DFT results

Crystal & Theory & Result \\
\hline
Σ11(113) Rh GB in a 2-fold simulation cell with solute N inserted into interstitial void 1 & PET-MAD (a learned potential) & segregation energy normalized by the number of defects -0.27 eV; E$_{GB}$ 0.25 J/m2; grain boundary excess volume 0.332 angstrom \\
structure II of the Σ27(552) boundary in tungsten co-substituted with fluorine on the loose site and hydrogen on the tight site & PET-MAD (a learned potential) & segregation energy normalized by the number of defects -0.91 eV; grain boundary excess volume 0.833 angstrom \\
Cl-doped Ir Σ7(123) grain boundary (small-volume substitutional site) & r2SCAN (our DFT code, on a learned potential's structure, mesh ang: 32, spin orbit: True) & segregation energy normalized by the number of defects -1.73 eV; E$_{GB}$ 0.5 J/m2 \\
Σ11(113) Cu GB in a 3-fold simulation cell with solute C inserted into interstitial void 1 & r2SCAN (VASP, on a learned potential's structure, coarse mesh) & segregation energy normalized by the number of defects -0.64 eV \\
a (10-12) grain boundary in Ru, second form, with C in hole 3 and C for its roomy atom & r2SCAN (our DFT code, on a learned potential's structure, coarse mesh) & segregation energy normalized by the number of defects -0.0100 eV; E$_{GB}$ 1.42 J/m2 \\
Σ9(114) grain boundary in Cu (structure 2) with O at interstitial site 1 & PET-MAD (a learned potential) & segregation energy normalized by the number of defects -0.96 eV; E$_{GB}$ 0.17 J/m2; grain boundary excess volume 0.391 angstrom \\
a Σ5(210) grain boundary in Ir with P in hole 1 and B in hole 2, in a 2-fold cell & r2SCAN (VASP, on a learned potential's structure, cutoff ev: 450, mesh ang: 32) & segregation energy normalized by the number of defects -1.75 eV \\
S-segregated Σ5(210) boundary in Mo (interstitial position 1) & r2SCAN & segregation energy normalized by the number of defects -2.91 eV; E$_{GB}$ 0.14 J/m2; grain boundary excess volume 0.667 angstrom; specific grain boundary resistance 1.166 fΩ m² \\
Cu Σ13(320) GB with interstitial S at site 1 and substitutional S at the large-volume site & PET-MAD (a learned potential, grain ang: 14, relaxed ang: 9) & segregation energy normalized by the number of defects -0.73 eV; grain boundary excess volume 1.78 angstrom \\
Σ11(113) GB in Cu with interstitial S (site 2) and substitutional O (compressed site) in a 2× supercell & PET-MAD (a learned potential, grain ang: 15, relaxed ang: 10) & segregation energy normalized by the number of defects -0.26 eV; E$_{GB}$ -0.0400 J/m2; grain boundary excess volume 1.24 angstrom \\
a Σ13(134) grain boundary in Mo with O in hole 1 & r2SCAN (VASP, on a learned potential's structure, cutoff ev: 450, mesh ang: 32, semicore: True) & segregation energy normalized by the number of defects -2.39 eV \\
Σ5(310) GB in W with S substituted at the compressed site & r2SCAN (VASP, on a learned potential's structure, cutoff ev: 450, mesh ang: 32, semicore: True) & segregation energy normalized by the number of defects -3.20 eV; E$_{GB}$ -0.83 J/m2 \\
Mo Σ3(112) grain boundary with C at interstitial site 2 (3-fold supercell) & r2SCAN (VASP, on a learned potential's structure, cutoff ev: 450, mesh ang: 32, semicore: True) & segregation energy normalized by the number of defects -1.53 eV; E$_{GB}$ 0.0300 J/m2 \\
a Σ11(332) grain boundary in Rh with C in hole 1 & r2SCAN (our DFT code, on a learned potential's structure, mesh ang: 32) & segregation energy normalized by the number of defects -0.14 eV \\
Si-doped Co Σ27(115) grain boundary (compact substitutional site) & r2SCAN (VASP, cutoff ev: 450, grain ang: 13, mesh ang: 32, relaxed ang: 9) & segregation energy normalized by the number of defects -0.25 eV \\
a Σ3(112) grain boundary in W with Si for its tight atom & r2SCAN (our DFT code, on a learned potential's structure, mesh ang: 24, spin orbit: True) & segregation energy normalized by the number of defects -0.36 eV; E$_{GB}$ 0.38 J/m2 \\
Mo Σ5(310) GB with interstitial C (site 1), interstitial O (site 2) and substitutional N (compressed site) & r2SCAN & segregation energy normalized by the number of defects -1.87 eV; grain boundary excess volume 1.44 angstrom \\
Ru (10-11) GB with O_i at site 1 in a 2× cell & r2SCAN & segregation energy normalized by the number of defects -0.85 eV; E$_{GB}$ 0.0600 J/m2; grain boundary excess volume 0.315 angstrom; specific grain boundary resistance 0.577 fΩ m² \\
C-segregated Σ5(310) boundary in Ir (interstitial position 1) & r2SCAN & segregation energy normalized by the number of defects -1.70 eV; E$_{GB}$ 0.52 J/m2; grain boundary excess volume 0.583 angstrom; specific grain boundary resistance 0.779 fΩ m² \\
Σ5(100) twist grain boundary in W with N at interstitial site 2 & r2SCAN & segregation energy normalized by the number of defects -3.48 eV; E$_{GB}$ 1.94 J/m2; grain boundary excess volume 0.316 angstrom; specific grain boundary resistance 1.848 fΩ m² \\
O-segregated Σ5(310) boundary in W (interstitial position 1) & HSE06 (our DFT code, on a learned potential's structure, mesh ang: 24) & segregation energy normalized by the number of defects -3.44 eV \\
(10-15) grain boundary in ruthenium with sulfur filling interstice 3 and oxygen replacing the host atom at the open site & r2SCAN & segregation energy normalized by the number of defects -1.54 eV; E$_{GB}$ 0.42 J/m2; grain boundary excess volume 0.925 angstrom; specific grain boundary resistance 0.849 fΩ m² \\
vacancy-containing Mo Σ9(221) GB (host atom missing from the site with large free volume) & r2SCAN & segregation energy normalized by the number of defects -0.546 eV; E$_{GB}$ 3.608 J/m2; grain boundary excess volume 0.847 angstrom \\
W Σ3(112) grain boundary with C at interstitial site 1 (2-fold supercell) & HSE06 (our DFT code, on a learned potential's structure, coarse mesh) & segregation energy normalized by the number of defects -1.94 eV \\